Computed values

With EAM (force field), we obtain for orthorhombic Ni3Pt3Fe2 in Pmm2, No. 25 a wavenumber of the lowest-lying optical phonon at the Brillouin zone centre (negative if imaginary) of 71.23 1/cm.
Calculations on rhombohedral InAlGaScO6 in R3, No. 146 (-1.5% [0001] uniaxial strain) with DFT (LDA) yield a wavenumber of the lowest-lying optical phonon at the Brillouin zone centre (negative if imaginary) of 153.5 1/cm.
With DFT-PBEsol, we obtain for tetragonal AlCo2Nb in P4/mmm, No. 123 a wavenumber of the lowest-lying optical phonon at the Brillouin zone centre (negative if imaginary) of 127.2 1/cm.
Calculations on rhombohedral Zr4HfCN4 in R-3m, No. 166 with MACE-MPA-0 (machine-learned potential) yield a wavenumber of the lowest-lying optical phonon at the Brillouin zone centre (negative if imaginary) of 79.94 1/cm.
With PBE+D3(BJ), we obtain for rhombohedral Sb2Te3 in R-3m, No. 166 (biaxially strained by -0.5% in the (0001) plane) a wavenumber of the lowest-lying optical phonon at the Brillouin zone centre (negative if imaginary) of 52.01 1/cm.
With DFT (LDA), we obtain for cubic Cd4Te3Se in P-43m, No. 215 (biaxially strained by -1.5% in the (111) plane) a wavenumber of the lowest-lying optical phonon at the Brillouin zone centre (negative if imaginary) of 31.32 1/cm.
With SevenNet-l3i5 (machine-learned potential), we obtain for LuIn2AlO6 in R3 a wavenumber of the lowest-lying optical phonon at the Brillouin zone centre (negative if imaginary) of 127.4 1/cm.
Calculations on zinc-blende HgTe ([110] axis strained by +1.6%, remaining dimensions unchanged) with DFT-PBE yield a wavenumber of the lowest-lying optical phonon at the Brillouin zone centre (negative if imaginary) of 91.48 1/cm.
Calculations on CV2 in P-3m1 (+2.25% biaxial strain in the (0001) plane) with DFT-PBEsol yield a wavenumber of the lowest-lying optical phonon at the Brillouin zone centre (negative if imaginary) of 213.6 1/cm.
Calculations on monoclinic Al4Ga2As3Sb3 in Cm, No. 8 with PET-OMAD-S (machine-learned potential) yield a wavenumber of the lowest-lying optical phonon at the Brillouin zone centre (negative if imaginary) of 47.15 1/cm.
With PET-OMAD-S (machine-learned potential), we obtain for orthorhombic Si4GeSn3 in Cmm2, No. 35 a wavenumber of the lowest-lying optical phonon at the Brillouin zone centre (negative if imaginary) of 48.92 1/cm.
Calculations on trigonal AlGaAsSb in P3m1, No. 156 (pressurized to 1.5 GPa) with DFT-PBEsol yield a wavenumber of the lowest-lying optical phonon at the Brillouin zone centre (negative if imaginary) of 43.53 1/cm.